DFT results

orthorhombic ReRuP (rhenium ruthenium phosphide) (Pnma, orthorhombic) by r²SCAN => formation energy per atom -0.3 eV per atom
rhombohedral Rb2Sn2O3 (rubidium tin oxide) (R-3m, rhombohedral) by r²SCAN => formation energy per atom -1.6 eV per atom
monoclinic NaBO2 (sodium metaborate) (P2_1/c, monoclinic) by r²SCAN => formation energy per atom -2.4 eV per atom; vs experimental value: NaBO2 (R-3c): formation enthalpy -234 kcal/mol (polycrystal, 298 K, solution calorimetry)
orthorhombic Cs4TeS5 (Pmn2_1, orthorhombic) by r²SCAN+rVV10 => formation energy per atom -1.0 eV per atom